Computed values

Crystal  Symmetry  System  Theory  Remark  Result
clean Si(111)-(2×2) adatom–rest-atom surface  -  C atom (in C5H7O2; bonded to H and 2 C) of reacted acetylacetone (enol) (split into C5H7O2 (on Si) and H (on Si)), surface concentration Γ = 0.65 nm⁻²  PBEsol ΔSCF on r2SCAN+rVV10 geometries  not checked against measurements; the real surface's full reconstruction is left out; other products may be lower; less sure, as electrons probably drifted into a level that the hole pulls down  C 1s XPS chemical shift vs. C bonded to H and 2 C in the free acetylacetone (Hacac) molecule -0.59 eV
adsorbate-free Ge(100) with buckled Ge-Ge dimers in a p(2×2) arrangement  -  C atom (bonded to 3 H and N; one of 8 alike) of intact adsorbed Sn(NMe2)4, surface concentration Γ = 0.78 nm⁻²  r2SCAN ΔSCF on r2SCAN+rVV10 geometries  not checked against measurements; at best metastable, as a reacted form is lower; less sure, as electrons probably drifted into a level that the hole pulls down  C 1s binding energy shift with respect to C bound to 3 H and one N in gas-phase TDMASn 0.13 eV; ΔBE_FS(C 1s) vs. C bonded to 3 H and N in gas-phase Sn(N(CH3)2)4 -1.39 eV
amorphous InGaZnO4 with 6.9 OH per nm²  -  C atom (in C2H7GaNO; bonded to 3 H and N; one of 2 alike) of the adsorbed product of the step O-Ga(NMe2)2* + H2O → O-Ga(NMe2)(OH)* + HNMe2 (earlier: Ga(NMe2)3 monomer binds at O-H and loses NMe2 as HNMe2), coverage 0.86 per nm²  r2SCAN ΔSCF on r2SCAN+rVV10 geometries  not checked against measurements; one small patch, and a learned potential made the glass; the surface is metastable, as it has a lower form; the product may have lower forms  core-level C 1s binding-energy shift (relative to C bonded to 3 H and N in gaseous Ga(NMe2)3) -0.14 eV; initial-state part of the C 1s shift (relative to C bonded to 3 H and N in gaseous Ga(NMe2)3) 0.77 eV; final-state (screening) part of the C 1s shift (relative to C bonded to 3 H and N in gaseous Ga(NMe2)3) -0.91 eV
α-quartz SiO2(0001) with 9.7 geminal silanols per nm²  -  C atom (in C12H33HfN4; bonded to 3 H and N; 2.3 Å above the adsorbate-free surface's top heavy atom; one of 2 alike) of reacted Hf(NEtMe)4 (turned into C12H33HfN4 (with H from the slab, on O)), coverage 0.70 per nm²  PBEsol ΔSCF on r2SCAN+rVV10 geometries  not checked against measurements; other products may be lower  C 1s CLS referenced to C bonded to 3 H and N in free Hf(NMeEt)4, average of 4 like atoms -0.01 eV
clean Re(0001)  -  C atom (in C3H9Si; bonded to 3 H and Si; one of 2 alike) of the adsorbed product of the step SiMe3(NMe2) → SiMe3* + NMe2*, surface concentration Γ = 0.95 nm⁻²  PBEsol ΔSCF on r2SCAN+rVV10 geometries  not checked against measurements; the product may have lower forms  core-level C 1s binding-energy shift (relative to C bonded to 3 H and Si in gaseous SiMe3(NMe2), after adding the adsorbate-free surface's work function) -0.90 eV
bare Ir(111)  -  C atom (in C5H5; bonded to H and 2 C, and to Ir of the surface; one of 5 alike) of reacted MgCp2 (split into C5H5Mg (on Ir) and C5H5 (on Ir)), coverage 0.98 per nm²  RPBE ΔSCF on r2SCAN+rVV10 geometries  not checked against measurements; other products may be lower  core-level C 1s binding-energy shift (relative to C bonded to H, 2 C and Mg in gaseous MgCp2, after adding the adsorbate-free surface's work function) -0.32 eV
bare MgO(100)  -  C atom (bonded to 3 H and N; one of 2 alike) of intact adsorbed SiH3(NMe2), coverage 0.71 per nm²  PBEsol ΔSCF on r2SCAN+rVV10 geometries  not checked against measurements  core-level C 1s binding-energy shift (relative to C bonded to 3 H and N in gaseous SiH3(NMe2)) -1.54 eV
Ru(0001) slab with H adatoms in threefold fcc sites at full monolayer coverage  -  C atom (in C8H22N2Si; bonded to N and 3 C; C-N 1.48 Å, C-C 1.53 Å) of reacted SiH2(NHtBu)2 (turned into C8H23N2Si (with H from the slab, on Ru)), surface concentration Γ = 0.63 nm⁻²  PBEsol ΔSCF on r2SCAN+rVV10 geometries  not checked against measurements; other products may be lower; the hole is probably overscreened in this small cell; a charge-transfer final state, so the main line may lie higher  core-level C 1s binding-energy shift (relative to C bonded to N and 3 C in gaseous SiH2(NHtBu)2, after adding the adsorbate-free surface's work function) 0.18 eV
clean Cu(111)  -  C atom (bonded to 3 H and O) of intact adsorbed OCH3, surface concentration Γ = 1.14 nm⁻²  RPBE ΔSCF on r2SCAN+rVV10 geometries  not checked against measurements  shift in C 1s core ionisation energy (binding energy plus adsorbate-free surface work function) relative to carbon attached to 4 H in CH4 gas -0.41 eV
surface-hydroxylated m-HfO2(-111) (2.3 OH_t and 2.3 OH_br per nm²)  -  C atom (in C2H6Al; bonded to 3 H and Al) of the adsorbed product of the step O-H* + AlMe3 → O-AlMe2* + CH4, surface concentration Γ = 0.76 nm⁻²  r2SCAN ΔSCF on r2SCAN+rVV10 geometries  not checked against measurements; the product may have lower forms  chemical shift of the carbon 1s binding energy relative to carbon bound to 3 H and Al in vapour-phase trimethylaluminium -1.10 eV; initial-state C 1s binding-energy shift vs. C bound to 3 H and Al in gas-phase trimethylaluminum -0.21 eV; final-state effect on the carbon 1s binding-energy shift relative to carbon bonded to 3 H and Al in gas-phase TMA -0.89 eV
clean m-ZrO2(-111)  -  C atom (bonded to 2 H, C and Al; C-C 1.54 Å, C-Al 1.98 Å) of intact adsorbed AlEt3, surface concentration Γ = 0.75 nm⁻²  r2SCAN ΔSCF on r2SCAN+rVV10 geometries  not checked against measurements  binding-energy shift ΔEB of the C 1s level relative to C with 2 H, C and Al as neighbors in gaseous Et3Al -1.37 eV; ΔEIS(C 1s) relative to C bonded to 2 H, C and Al in gaseous AlEt3 -0.43 eV; ΔBE_FS of C 1s relative to C bonded to 2 H, C and Al in gaseous TEAl -0.94 eV
bare AlN(10-10)  -  C atom (in C2H5; bonded to 3 H and C) of reacted AlEt3 (split into C4H10Al (on Al and N) and C2H5 (on Al)), coverage 1.08 per nm²  HSE06 ΔSCF on r2SCAN+rVV10 geometries  not checked against measurements; other products may be lower  shift in carbon 1s binding energy from that of carbon bonded to 3 H and one C in the gas-phase AlEt3 monomer -0.72 eV
zinc-blende aluminum arsenide  No. 216  nearest-neighbor Va_{As}–C_{As} pair, charge 0, atom: C with 4 Al at 1.95 to 2.04 Å, part of the defect  HSE06 ΔSCF on r2SCAN geometries  such values missed their lab check; one k-point can split like atoms by about 0.3 eV  C 1s core-level binding energy shift relative to substitutional C on the As site in charge state -1 0.45 eV
4H-SiC  P63mc  interstitial Co, 4H polytype, charge -1, atom: C with 4 Si at 1.81 to 1.95 Å and 1 Co at 2.02 Å, 2.0 Å from the defect  PBEsol ΔSCF on r2SCAN geometries  such values missed their lab check  C 1s core-level shift relative to the same site in the perfect crystal -0.34 eV; C 1s XPS chemical shift vs. the mean of all carbon sites in the defect-free crystal -0.36 eV
bare NiAl(110) surface  -  C atom (bonded to 2 C and O) of intact adsorbed phenol, surface concentration Γ = 1.08 nm⁻²  RPBE ΔSCF on r2SCAN+rVV10 geometries  not checked against measurements  core-level C 1s binding-energy shift (relative to C bonded to O and 2 C in gaseous phenol, after adding the adsorbate-free surface's work function) -1.04 eV
bare β-Si3N4(0001)  -  C atom (bonded to 3 H and C; C-C 1.51 Å) of intact adsorbed GaEt3, coverage 0.67 per nm²  r2SCAN ΔSCF on r2SCAN+rVV10 geometries  not checked against measurements; the surface is metastable, as it has a lower form; partly dissociated, with a bond stretched by over 18%; at best metastable, as a reacted form is lower  C 1s binding energy shift relative to C bonded to 3 H and C in gas-phase GaEt3 0.91 eV; initial-state part of the C 1s shift (relative to C bonded to 3 H and C in gaseous GaEt3) 2.68 eV; core-hole screening (final-state) term of the C 1s binding energy shift w.r.t. C with 3 H and one C neighbors in gas-phase TEGa -1.77 eV